Within r2SCAN on r2SCAN+rVV10 geometries, a C atom (in C14H17Ru; bonded to H, 2 C and Ru; one of 5 alike) of the adsorbed product of the step Ru(EtCp)2 → C14H17Ru* + H* (Ru(EtCp)2 dissociates at a C-H bond of an ethyl's CH3) on bare Ru(0001) (coverage 0.99 per nm²) (remark: the product may have lower forms) is found to have a Bader charge of C (ground state) of -0.15 e and a range of the initial-state C 1s shifts over the like atoms (highest less lowest) of 0.34 eV. polar orthorhombic (Pca21) HfO2 with Y on 6.25% of the cation sites and compensating vacancies on 1.56% of the O sites, with the dopants filling adjacent cation planes in turn, normal to the polar phase's b axis (Hf30Y2O63 cell at zero stress, coherent polarization reversal along the Pbcm pathway, O ions moving across the cation planes) was studied in r2SCAN+rVV10, where its mean travel of the anions relative to the cations equals 0.697 Å and its effective charge of an anion over its travel equals -2.04 e.